First-principles data

| Formula | Space group | Method | Result |
|---|---|---|---|
| ZrGeO4 | I41/a | r²SCAN | electrons per atom (filled shells, Zr 4d) 1.7; band centre from the valence band top (filled shells, Zr 4d) -3.35 eV; electrons per atom (filled shells, Ge 4s) 0.5; band centre from the valence band top (filled shells, Ge 4s) -7.13 eV; electrons per atom (filled shells, Ge 4p) 0.9; band centre from the valence band top (filled shells, Ge 4p) -4.30 eV |
| tetragonal BrHgIn | P4/nmm | r2SCAN+rVV10 | calculated band gap with spin-orbit coupling 0.00 eV |
| monoclinic Ag₄SbTe₄ | C2/m | r2SCAN+rVV10 | calculated band gap 0.00 eV |
| monoclinic Al₃C₃Nb₄Y₂ | C2/c | r²SCAN | plasma frequency 2.04 eV; rms Fermi velocity 2.34 ×10⁵ m/s; resistivity times mean free path 30.4 ×10⁻¹⁶ Ω m²; lowest plasma frequency 1.84 eV; highest plasma frequency 2.33 eV; resistivity times mean free path along best axis 23.9 ×10⁻¹⁶ Ω m² |